Computed values

CoAg7 [Fmmm] / EAM (force field) / atomic volume: 16.4 A^3/atom
GeSe2 (germanium diselenide) [P3121, trigonal] / PET-MAD-S 1.6 (machine-learned potential) / atomic volume: 27.3 A^3/atom